Calculated properties

Pt6Fe3Sc2Zr (space group C2/m, No. 12)
functional: r2SCAN
enthalpy of formation: -0.8 eV per atom

Pt2Cl5F3 (space group Cm, No. 8)
functional: PBEsol
enthalpy of formation: -0.7 eV per atom

SnNi2Rh (space group P4/mmm, No. 123)
functional: RPA@PBEsol
remark: doubtful: it includes the strain energy of another functional's geometry
enthalpy of formation: -0.2 eV per atom

RbMgTlF4 (space group I4mm)
functional: RPA@r2SCAN
enthalpy of formation: -3.0 eV per atom

hafnium monosilicide (HfSi) (space group Fm-3m, No. 225)
functional: RPA@r2SCAN
enthalpy of formation: -0.5 eV per atom
experiment: HfSi (Pnma): formation enthalpy -142 kJ/mol (298 K)

SnAuSb2 (space group Cmmm, No. 65)
functional: mBEEF
enthalpy of formation: -0.1 eV per atom

In4GaP3Sb2 (space group R3m)
functional: PBEsol
enthalpy of formation: -0.1 eV per atom

HgCdSTe (space group Pm, No. 6)
functional: HSE06
enthalpy of formation: -0.4 eV per atom

Al5Pt4Rh (space group P4/mmm, No. 123)
functional: r2SCAN
enthalpy of formation: -1.0 eV per atom

Cd2Li2Rb2Se3S (space group C2, No. 5)
functional: PBEsol+D3
remark: doubtful: it includes the strain energy of another functional's geometry
enthalpy of formation: -1.1 eV per atom

delafossite CuGaO2 (space group R-3m)
functional: r2SCAN+D3(BJ)
remark: doubtful: it includes the strain energy of another functional's geometry
enthalpy of formation: -1.5 eV per atom

IrTi2Mg (space group Fm-3m, No. 225)
functional: optB88-vdW
enthalpy of formation: -0.3 eV per atom

AlGa3As4 (space group P3m1, No. 156)
functional: PET-OMAD-S (machine-learned potential)
enthalpy of formation: -0.3 eV per atom

SnGeSeTe (space group P21/m, No. 11)
functional: r2SCAN+rVV10
enthalpy of formation: -0.2 eV per atom

Rb2Na2SeTe (space group P4mm)
functional: r2SCAN
enthalpy of formation: -1.3 eV per atom

TiNbSi (space group I4/mmm, No. 139)
functional: WC
remark: doubtful: it includes the strain energy of another functional's geometry
enthalpy of formation: -0.7 eV per atom

TiSi2O6 (space group P-31m)
functional: HSE06
enthalpy of formation: -2.9 eV per atom

Sn2ZrHfO8 (space group C2, No. 5)
functional: r2SCAN
enthalpy of formation: -2.8 eV per atom

Hf2ZnN (space group R-3m)
functional: mBEEF
enthalpy of formation: -1.0 eV per atom

YZrC2 (space group P4/mmm)
functional: HSE06
remark: doubtful: it includes the strain energy of another functional's geometry
enthalpy of formation: -0.4 eV per atom

Au8WTa (space group Cmmm, No. 65)
functional: r2SCAN
enthalpy of formation: 0.1 eV per atom

InSiO3 (space group P-31m, No. 162)
functional: PBEsol
enthalpy of formation: -2.0 eV per atom

half-Heusler IrTiSb
functional: PBEsol
enthalpy of formation: -0.8 eV per atom

TaPtZn2 (space group P4mm)
functional: PET-OMat-S (machine-learned potential)
enthalpy of formation: -0.3 eV per atom

CuRbCs4O2Se (space group P4/mmm, No. 123)
functional: r2SCAN
enthalpy of formation: -1.2 eV per atom

CdPbBaO2Br2 (space group Cm, No. 8)
functional: HSE06
enthalpy of formation: -1.7 eV per atom

V2TiBaO8 (space group C2/m, No. 12)
functional: PBEsol
enthalpy of formation: -2.8 eV per atom

Au4PdSn3 (space group Pmm2)
functional: LDA
remark: doubtful: it relaxed to a cell whose proportions differ from the given one's by over 8%
enthalpy of formation: 0.0 eV per atom

Ni2RuCa2 (space group Immm, No. 71)
functional: HSE06
remark: doubtful: it includes the strain energy of another functional's geometry
enthalpy of formation: 0.0 eV per atom

AsP3O4F4 (space group P1, No. 1)
functional: r2SCAN+D4
enthalpy of formation: -2.0 eV per atom

NaLiZnSnSe4 (space group Pc)
functional: PBEsol
enthalpy of formation: -0.7 eV per atom

Ru4WTa (space group Cmmm, No. 65)
functional: HSE06
enthalpy of formation: 0.0 eV per atom